Formula & Case & Theory & Remark & Result \\
\hline
β-Si3N4(0001) with 6.0 OH and 6.0 NH per nm², carrying the product of Mo(CO)6 → Mo(CO)5* + CO & reaction Mo(CO)5* + H2 → Mo(CO)4(H2)* + CO, cell footprint 1.50 nm² & ωB97M-V//r2SCAN+rVV10 & not checked against measurements; the ligand could probably leave far faster unaided; the slab has a lower form & ΔE‡ (from the adsorbed state) 1.04 eV; ΔE$_{TS}$ (vs. separated reactants) 0.94 eV \\
Si(100)-(2×1), with one F on each dimer atom & etch step F2(g) → F (on a further Si) + F (on its neighbour Ge and a further Si), with the surface's Ge-Si parted (the first reaction of F2 near the Si-Ge back bond of (*Ge)(*Si)SiF2; once the site has reacted with 1 F2; Ge in place of one of the site's Si neighbours), 1.18 nm² cell & HSE06-D3(BJ)//r2SCAN+rVV10 & r2SCAN+rVV10 missed its lab check on barriers; another bond may react more easily; the saddle may be that of another motion & ΔE‡ relative to the adsorbed state 0.04 eV; apparent activation barrier relative to the separated reactants 0.01 eV; barrier height for the reverse reaction 5.42 eV; max_(i<j) (E$_j$ − E$_i$) along the reaction path 0.04 eV \\
Ge(110) with a monolayer of H (one on each outermost Ge atom) & etch step (*Ge)(*GeH)GeF2 + HF(g) + H2O(g) → (*Ge)GeF3 + *GeH2 + H2O(g) (HF breaking the Ge-Ge chain bond, with H2O as the proton's relay; once the site has reacted with 1 HF), computational cell spanning 1.36 nm² in the surface plane & RPBE//r2SCAN+rVV10 & r2SCAN+rVV10 missed its lab check on barriers & intrinsic activation barrier (referenced to the adsorbed reactants) 1.90 eV; transition state energy E$_{TS}$ referenced to the free reactants 1.47 eV; E(TS) − E(adsorbed products) 0.91 eV \\
hydroxylated α-cristobalite SiO$_2$(101) with 4.9 single silanols per nm² & reaction O-Hf(MeCp)2(OMe)* + H2S → O-Hf(MeCp)2(SH)* + MeOH (co-reactant's ligand exchange; following O-H* + Hf(MeCp)2Me(OMe) → O-Hf(MeCp)2(OMe)* + CH4; the grafted Hf is bonded to one O of the surface), cell cross-section 1.63 nm² parallel to the surface & HSE06-D3(BJ)//r2SCAN+rVV10 & r2SCAN+rVV10 missed its lab check on barriers; a higher saddle may lie on the way & transition-state energy relative to the adsorbed state 1.15 eV; relative energy of the transition state (zero = separated reactants) 0.64 eV; reverse activation barrier measured from the adsorbed final state 1.20 eV; overall reaction barrier, maximum energy rise from any state to a subsequent state, including product desorption 1.15 eV \\